At the PBEsol level, SnPb₄Se₅ (space group #139) shows a formation enthalpy of -0.52 eV per atom.

At the r2SCAN level, FeMn (space group #221) shows a calculated bandgap of 0.00 eV.

According to r2SCAN, a (110) slab of rocksalt InSe (space group #225) (d_slab = 8.4 Å) has a near-Fermi-level density of states (DOS, window half-width ≈ 0.2 eV) of 0.177 states/eV per atom.

According to r2SCAN, BiNaF₆ (space group #225) has a formation enthalpy of -2.32 eV per atom.

At the SevenNet-0+D3(BJ) (machine-learned potential) level, the (010) surface of Sc2GaN3 (space group Immm) (4.5 Å film) shows a surface formation energy of 1.42 J/m^2.

At the PET-MAD-S 1.6 (machine-learned potential) level, a (010) slab of ordered Hf₀.₅Ti₀.₅Si (space group #26) (d_slab = 15.4 Å) shows a surface formation energy of 2.48 J/m^2.

According to rev-vdW-DF2, a sheet of 3R-MoSe2 (space group R3m) (1 layer) has a formation enthalpy of -0.61 eV per atom.

According to SevenNet-0 (machine-learned potential), a neutral B-site vacancy (V_B) (site 2 of 2) in NiFeB₂ (space group #11) (32-atom cell, μi = μi(pure element)) has a formation energy of 0.56 eV.

According to PBEsol, the (111) surface of CaF2 (space group Fm-3m) (6.2 Å film) has a mean NN distance of 2.328 Å, a film thickness measured between the outermost atomic centers of 4.707 Å and a smallest interatomic separation of 2.315 Å.

According to PET-OMat-S (machine-learned potential), a 2D form of H₂Al₂SO₃ has a mean 2D Young's modulus of 160.2 N/m.

At the TPSS level, the (0001) surface of ilmenite-type ZnTiO3 (space group R-3) (4.7 Å film) (remark: doubtful: it includes the strain energy of another functional's geometry) shows a surface formation energy of 0.57 J/m^2.

At the PBEsol level, a 2D form of InSbSTe₂ shows a unit-cell parameter a of 4.125 Å, a mean NN distance of 2.825 Å, a thickness between the outermost atoms of 6.754 Å and an average distance between S and its 3 nearest neighbours of 2.690 Å.

At the PBEsol level, a (112̄0) slab of rhombohedral Al₄C₃ (d_slab = 6.7 Å) shows a VBM depth below vacuum of 4.80 eV.

According to PBE, Cu at the Mg position (Cu_Mg) in ordered Mg₀.₅Cd₀.₅S₀.₅Te₀.₅ (space group #156) (+1% biaxial strain in the (0001) plane (indexed on the ordered cell), 1 in 9) has a unit-cell parameter a of 4.427 Å, a lattice parameter c of 7.070 Å, an average bond length at the dopant site (4 nearest neighbors) of 2.537 Å and a volume change per atom of -0.356 %.

According to PBEsol, orthorhombic OsB₂ has a near-Fermi-level density of states (DOS, window half-width ≈ 0.2 eV) of 0.205 states/eV per atom.

According to vdW-DF-cx, the (010) surface of VNbS4 (space group Cmmm) (4.1 Å film) has a near-Fermi-level density of states (DOS, window half-width ≈ 0.2 eV) of 1.200 states/eV per atom.

According to r2SCAN, Ti₃Sr₂BaO₉ (space group #164) has a formation enthalpy of -3.44 eV per atom.

According to PBE, a (110) slab of tetragonal SrC₂ (d_slab = 11.6 Å) has a surface formation energy of 0.34 J/m^2.

At the PET-MAD-S 1.6 (machine-learned potential) level, a (110) slab of ordered Sc₀.₅In₀.₅N (space group #123) (d_slab = 6.8 Å) shows a surface formation energy of 1.14 J/m^2.

At the r2SCAN level, a (010) slab of Al₂AsN (space group #8) (d_slab = 7.1 Å) shows a mean NN distance of 1.983 Å, a film thickness measured between the outermost atomic centers of 6.735 Å and a smallest interatomic separation of 1.801 Å.

According to PBE, a neutral Ge antisite on the S site (Ge_S) in ordered GeS₀.₂₅Te₀.₇₅ (space group #8) (32-atom cell, μi = μi(pure element)) has a formation energy of 1.47 eV.

According to PBEsol, Sb at the Ge position (Sb_Ge) in ordered NiGe₀.₂₅Si₀.₇₅ (space group #146) (1/4 substitution) has a unit-cell parameter a of 6.385 Å, a lattice parameter c of 8.031 Å, an average bond length at the dopant site (7 nearest neighbors) of 2.561 Å and a volume change per atom of 2.484 %.

According to PBEsol, a neutral Ca-site vacancy (V_Ca) in Ca₂NBr (space group #166) (+2.25% biaxial epitaxial strain on (0001) (ordered-phase indexing), 28-atom simulation cell) has an average outward breathing displacement of the defect's nearest neighbours of 0.251 Å and a greatest distance moved by any host atom of 0.252 Å.

According to r2SCAN, a neutral Ba-site vacancy (V_Ba) (site 1 of 2) in Pb₂HfBa₃O₉ (space group #123) (30-atom cell, μi = μi(pure element)) has a formation energy of 9.90 eV.